Crystal; Space group; Functional; Remark; Result
spinel mercury chromium sulfide; -; B3LYP; -; volume per atom 20.4 Å^3/atom
orthorhombic Cs2CuCl4 (cesium tetrachlorocuprate); Pnma; MS2; from a calculation that gave no moduli; "elastic stiffness coefficient c11 20.4 GPa; elastic stiffness coefficient c12 6.5 GPa; elastic stiffness coefficient c13 10.3 GPa; elastic stiffness coefficient c33 20.9 GPa; elastic stiffness coefficient c44 -0.4 GPa; elastic stiffness coefficient c66 3.3 GPa"